Crystal	Space group	System	Theory	Result	experimental value
β-HgS	-	-	optB88-vdW	longitudinal speed of sound in a polycrystal 3.090 km/s; transverse speed of sound in a polycrystal 1.310 km/s; elastic Debye temperature 146.4 K	HgS (cinnabar, P3121): longitudinal speed of sound = 2.4 km/s, transverse speed of sound = 1.27 km/s; HgS (phase not stated): Debye temperature = 152 K (calorimetric, extrapolated to 0 K)
ordered Ga0.75Al0.25P	Cm, No. 8	+3% biaxial strain in the (001) plane, other dimensions held	MS2	mean electron effective mass 0.18 m_e	-
Pb3CdS4	R-3m	-	LDA	volume 24 Å³/atom	-
AsCoINi	P3m1, No. 156	-	rev-vdW-DF2	volume 20 Å³/atom	-